We ran r2SCAN-L on V3Ga2N (P4132) (remark: doubtful: it includes the strain energy of another functional's geometry) and found that its ΔEf is -0.64 eV per atom.

We ran PET-OMat-S (machine-learned potential) on LaFeSn3 (I4mm) and found that its ΔEf is -0.38 eV per atom.

When Mg2TaN3 (C2/c) is calculated with DFT (r2SCAN), the ΔEf is -1.32 eV per atom.

When Ag3PSe4 (Pmn21) is calculated with hybrid DFT (HSE06), the ΔEf is -0.20 eV per atom.

When HfNb2Te6 (C2/m) is calculated with DFT (LDA) (remark: doubtful: it includes the strain energy of another functional's geometry), the ΔEf is -0.53 eV per atom.

We ran PET-MAD-S 1.6+D3(BJ) (machine-learned potential) on a free-standing 2D crystal of RaGa2Br6 (R3) (1 layer) and found that its ΔEf is -1.47 eV per atom.

When K2CdSiTe4 (I-42m) is calculated with hybrid DFT (HSE06), the ΔEf is -0.72 eV per atom.

When AuAl (phase not stated) is measured, the formation enthalpy is -77.4 kJ/mol (assumed ordered). When AuAl (P63/mcm) is calculated with DFT (LDA) (remark: doubtful: it includes the strain energy of another functional's geometry), the ΔEf is -0.32 eV per atom.

We ran SevenNet-l3i5 (machine-learned potential) on La4SbN2 (Cmcm) and found that its ΔEf is -1.15 eV per atom.

When PdPtGe (P63mc) is calculated with DFT-PBEsol, the ΔEf is -0.48 eV per atom.

When PbSnSe2 (P4/nmm) is calculated with PET-MAD-S 1.6 (machine-learned potential), the ΔEf is -0.55 eV per atom.

We ran r2SCAN+rVV10 on La2CuZn4Al3 (P-4m2) and found that its ΔEf is -0.40 eV per atom.